Calculated properties

BaMgO8S2 in P-3m1
functional: DFT-PBEsol
remark: without LO-TO splitting
ω_max(Γ): 1150 cm^-1

Ba2TlInSb2 in Cm
functional: hybrid DFT (HSE06)
calculated Eg: 0.72 eV

Ga2Sr in I4_1/amd
functional: DFT (r2SCAN)
density: 5.003 g/cc
average nearest-neighbor distance: 2.824 Å
unit-cell edge length a: 4.436 Å
unit-cell parameter c: 15.32 Å
avg. NN distance at the Ga site (3 neighbors): 2.557 Å

Cs2HgGeSe4 in I-42m, -2.4% uniaxial strain along [110]
functional: hybrid DFT (HSE06)
calculated lowest direct bandgap: 2.549 eV

InPdPtY in F-43m
functional: DFT-PBEsol
remark: without LO-TO splitting
ω_max(Γ): 179 cm^-1

Mg3Sc4Rh in P4/mmm
functional: DFT (LDA)
remark: doubtful
total magnetic moment per atom: 0.00 μB/atom

Al2Cu3Zn in P4/mmm
functional: DFT (LDA)
volume: 12.3 Å3/atom

rhombohedral Bi2Te3 in R-3m, +3% uniaxial strain along [11-20], other dimensions held
functional: rev-vdW-DF2
elastic strain energy: 6.390 meV per atom
axial stress under uniaxial loading (tensile positive): 1.835 GPa